PbTaSe2 (space group P-6m2) | r2SCAN | bulk modulus B0 66 GPa
VZn15 (space group No. 187) | r2SCAN | V 3d contribution to N(EF) in states per eV per V atom 0.97 | Zn 3d contribution to N(EF) in states per eV per Zn atom 0.007
Ca2ZnGe2 (space group No. 12) | r2SCAN | average net Bader charge per Ca atom 1.35 e | average net Bader charge per Zn atom -0.13 e | average net Bader charge per Ge atom -1.29 e
C20H22CuO4 (space group No. 2) | r2SCAN+rVV10 | energy above the hull (EAH) 184 meV per atom | E_coh per atom 4.89 eV atom⁻¹ | crystallographic density Dx 1.53 g/cm3